Computed values

MoCu2Te4 [I-4], neutral copper vacancy, 35-atom supercell, referenced to the pure elements by DFT (r2SCAN) (remark: doubtful: it includes the strain energy of another functional's geometry) -> formation enthalpy 1.0 eV
Al7Cu2Ag5 [P-6m2], mercury replacing aluminum (site 4 of 4), 3.57% Hg-doped by HISS (remark: doubtful: differences from other cells or methods may come from unequal k-meshes, smearings or other settings) -> D(E) averaged from about 0.4 eV below to about 0.4 eV above EF 0.181 states/eV per atom
Ni2ScGe3 (101) [I4/mmm], 7.7 Å thick film by DFT (r2SCAN) -> E_surf 1.5 J m⁻²
Mn2La2O3Se2 (100) [I4/mmm], 4.0 Å thick film by hybrid DFT (HSE06) (remark: not the ground state) -> electron affinity (EA) 2.8 eV
Ca3N [P63/mcm], neutral H interstitial, 24-atom cell by DFT-LDA -> D(E) averaged from about 0.4 eV below to about 0.4 eV above EF 0.522 states/eV per atom
AlInS2 [Ima2] by DFT (r2SCAN) -> V/N 24 A^3/atom
chalcopyrite AlAgTe2, tin replacing tellurium, substitution level 1/16 by AM05 (remark: doubtful: it includes the strain energy of another functional's geometry) -> energy of substitution 2.0 eV
Ti3Co4Ni2Al3 [P4mm], neutral Co-on-Ni antisite (13-fold site), 48-atom cell by DFT (PBEsol) (remark: doubtful) -> net magnetic moment of the simulation cell (spin only) 0.386 μB, largest local spin magnetic moment μ_spin 0.212 μB